First-principles data

SiH3CH3 adsorbed on Si-terminated C54-TiSi2(111) precovered with 8.8 Si per nm², 1.36 nm² cell / rev-vdW-DF2 (remark: this method missed its lab check on clean surfaces) / adsorption energy (negative if bound): -0.30 eV
zinc-blende GaP (F-43m), Ca on Ga's site / HSE06 / distance from the Ca atom to its nearest neighbour, P (charge +1): 2.70 Å / displacement of the Ca atom from the lattice site (charge +1): 0.95 Å / distance from the Ca atom to its nearest neighbour, P (charge 0): 2.61 Å / displacement of the Ca atom from the lattice site (charge 0): 0.67 Å / distance from the Ca atom to its nearest neighbour, P (charge -1): 2.59 Å / displacement of the Ca atom from the lattice site (charge -1): 0.20 Å
NH2 adsorbate on Rh(111) predosed with 1.3 hfac per square nanometre, 1.57 nm² cell, hfac: hexafluoroacetylacetonate / rev-vdW-DF2 / net Bader charge on the adsorbate: -0.16 e / work function change on adsorption: -0.17 eV / highest harmonic wavenumber of the adsorbate: 3417 cm-1
alpha-quartz SiO2 (P3221), Hf on Si's site next to Hf on Si's site, charge +1, spin 1/2, about C1 symmetry, nucleus: Si with 4 O at 1.61 Å, 4.22 Å from the atom with the most spin / PBEsol on HSE06 geometries (remark: the isotropic part lacks core polarization) / isotropic ²⁹Si hyperfine coupling a: -0.08 MHz / axial ²⁹Si hyperfine coupling b (A∥ = a + 2b): -0.25 MHz
fluorinated wurtzite ZnO(10-10) (F coverage 11.9 nm⁻²), surface O atom (bonded to 3 Zn; 2.7 Å below the adsorbate-free surface's top heavy atom) beside reacted GaMe3 (split into C2H6Ga (on F and O) and CH3 (on Zn)), coverage 0.75 per nm² / r2SCAN+rVV10 (remark: the surface is metastable, as it has a lower form; other products may be lower) / shortest bond length O-Zn: 1.88 Å / longest bond length O-Zn: 1.91 Å
reaction Ni(CH2CHCH2)2* + H* → Ni(CH2CHCH2)* + CH3CHCH2* on Ni-terminated δ-Ni2Si(100) (axes b < a < c) precovered with 7.6 H per nm², 1.05 nm² cell / RPBE//rev-vdW-DF2 (remark: the layer rearranges into a higher form than its reference, and a lower one may exist; it binds differently on the clean surface) / energy of the transition state less that on the clean surface, both relative to the gas: 0.77 eV
Zn-doped polar orthorhombic ZrO2 (Pca2₁) with Zn on 3.12% of cation sites and charge-compensating vacancies on 1.56% of O sites, (001) film at 0% biaxial strain, one quasi-random Zr31ZnO63 cell, uniform polarization reversal with oxygen crossing the cation planes, through Pbcm / r2SCAN (remark: not checked against measurements) / switching barrier: 137.0 meV per formula unit / energy of the reversed state relative to the start, with the dopants left in place: 0.0 meV per formula unit / spontaneous polarization (half the charge switched along c): 67.4 μC/cm²
ZrS2-supported PtSSe layer (S-Pt-Se upward) in AbC BaC registry, sites lettered from the bottom, anions in capitals, strained to a common lattice / rev-vdW-DF2 (remark: not checked against measurements; sensitive to the choice of valence shells) / energy relative to AbC AcB stacking: 8.42 meV per unit cell / interlayer spacing between the facing atomic planes: 2.903 Å
cyclo[CH(SiH3)CHCHCHCH] adsorbed on Si-terminated ZrSi2(021) (axes c < a < b) / RPBE//rev-vdW-DF2 (remark: the same calculation in rev-vdW-DF2 missed its lab check) / adsorption energy (negative if bound): -0.01 eV / formation energy (against SiH4(g), CH4(g) and H2(g)): 6.66 eV
theta-Al2O3 (#12), F substituting for O, on the O site with 3 Al neighbours at a mean 1.79 Å, net spin 0 μB at charge +1 and 1 μB at charge 0, in a metastable form at charge +1 / HSE06 + one-dimensional multiphonon theory (remark: one charge is never the lowest (negative U); from an extrapolated curve; other routes probably dominate; such values missed their lab check badly, and real capture can be far faster) / direct multiphonon capture cross-section at 300 K (electron capture at charge +1): 3.6e-17 cm² / direct multiphonon capture cross-section at 150 K (electron capture at charge +1): 3.5e-19 cm² / direct multiphonon capture cross-section at 450 K (electron capture at charge +1): 5e-16 cm² / direct multiphonon capture coefficient at 300 K (electron capture at charge +1): 6.8e-10 cm³/s / activation energy of the capture cross-section near 300 K (electron capture at charge +1): 0.18 eV
monoclinic Ga2O3, pair made of Sn substituting for Ga and Be substituting for Ga, charge +1, spin 1/2, on the Ga site with 4 O at a mean 1.84 Å and the Ga site with 6 O at a mean 2.00 Å, about Cs symmetry, nucleus: O with 1 Be at 1.95 Å and 2 Ga at 2.10 Å, with the most spin / DD-PBE0 on HSE06 geometries / isotropic ¹⁷O hyperfine coupling a: -52.6 MHz / axial ¹⁷O hyperfine coupling b (A∥ = a + 2b): -134 MHz / quadrupole coupling eQVzz/h of ¹⁷O: -14.4 MHz / net spin on the atom (in its Voronoi cell): 0.923 electrons
the reaction HCOOH* → HCOO* + H* on Ir(111) precovered with 1.9 hfac per nm², 1.61 nm² cell, hfac: hexafluoroacetylacetonate / harmonic transition-state theory on RPBE//rev-vdW-DF2 (remark: the reactant is unbound in this method, so this means little) / log10 of the forward rate constant in s⁻¹ (200 °C): 8.5 / log10 of the forward rate constant in s⁻¹ (300 °C): 9.2 / log10 of the forward rate constant in s⁻¹ (400 °C): 9.8